First-principles data

Formula  Case  Method  Remark  E_ads (negative for stable adsorption) [eV]
adsorbed PH3 on a bare monoclinic HfO2 (-111) surface  molecularly adsorbed at 0.76 per nm²  RPA@PBEsol//r2SCAN+rVV10  not checked against measurements  -0.68